Calculated properties

Formula	Symmetry	Method	Result
Ba₄AuIn₂	I4/mmm	r2SCAN	states at the Fermi level per eV per atom of its element (Ba 5d) 0.64; states at the Fermi level per eV per atom of its element (Au 5d) 0.028; states at the Fermi level per eV per atom of its element (In 5s) 0.038; states at the Fermi level per eV per atom of its element (In 5p) 0.79
Cs₃Ag₂NiCl₉	P-3m1	r2SCAN+U+rVV10	states at the Fermi level per eV per atom of its element (Ag 4d) 0.65; states at the Fermi level per eV per atom of its element (Ni 3d) 0.10; states at the Fermi level per eV per atom of its element (Cl 3p) 0.27
Y₆Ru₅Zn	Immm	r2SCAN	states at the Fermi level per eV per atom of its element (Y 4d) 0.39; states at the Fermi level per eV per atom of its element (Ru 4d) 0.42; states at the Fermi level per eV per atom of its element (Zn 3d) 0.011
Tl₃HgSe₂	C2/m	r2SCAN+rVV10	states at the Fermi level per eV per atom of its element (Tl 6s) 0.096; states at the Fermi level per eV per atom of its element (Tl 6p) 0.13; states at the Fermi level per eV per atom of its element (Hg 5d) 0.009; states at the Fermi level per eV per atom of its element (Se 4p) 0.32
RbCeCuBr6	P-1	r2SCAN+rVV10	states at the Fermi level per eV per atom of its element (Ce 5d) 0.038; states at the Fermi level per eV per atom of its element (Ce 4f) 5.07; states at the Fermi level per eV per atom of its element (Cu 3d) 2.39; states at the Fermi level per eV per atom of its element (Br 4p) 0.32
Pd₈ZnSb₂	C2/m	r2SCAN	states at the Fermi level per eV per atom of its element (Pd 4d) 0.29; states at the Fermi level per eV per atom of its element (Zn 3d) 0.011; states at the Fermi level per eV per atom of its element (Sb 5s) 0.11; states at the Fermi level per eV per atom of its element (Sb 5p) 0.48
KYCuS3	P21/m	r2SCAN+rVV10	states at the Fermi level per eV per atom of its element (Y 4d) 0.084; states at the Fermi level per eV per atom of its element (Cu 3d) 0.94; states at the Fermi level per eV per atom of its element (S 3p) 0.71
CaPtAu	Imma	r2SCAN	states at the Fermi level per eV per atom of its element (Ca 3d) 0.16; states at the Fermi level per eV per atom of its element (Pt 5d) 0.18; states at the Fermi level per eV per atom of its element (Au 5d) 0.065
Ca2Ru2C3	P21/c	r2SCAN	states at the Fermi level per eV per atom of its element (Ca 3d) 0.27; states at the Fermi level per eV per atom of its element (Ru 4d) 0.41; states at the Fermi level per eV per atom of its element (C 2p) 0.20
Y3PdPt2InSn2	Amm2	r2SCAN	states at the Fermi level per eV per atom of its element (Sn 5p) 0.29
Mg₂Au₅	C2/c	r2SCAN	states at the Fermi level per eV per atom of its element (Au 5d) 0.058
Y₃MgIn₂	Cmmm	r2SCAN	states at the Fermi level per eV per atom of its element (Y 4d) 0.94; states at the Fermi level per eV per atom of its element (In 5s) 0.018; states at the Fermi level per eV per atom of its element (In 5p) 0.21